| Formula | Symmetry | System | Theory | Energy relative to the P-43m order [meV/atom] |
|---|---|---|---|---|
| ordered Zn$_{0.75}$Hg$_{0.25}$Te | Amm2, No. 38 | atomic ordering with Imm2 symmetry | MACE-MPA-0 (machine-learned potential) | 1.553 |
| ordered Zn$_{0.25}$Cd$_{0.75}$S | P$\bar{4}$3m, No. 215 | atomic ordering with P$\bar{4}$2m symmetry | PBE | 0.000 |
| Al3InP4 | P-43m | P-42m order | PBE | -0.001 |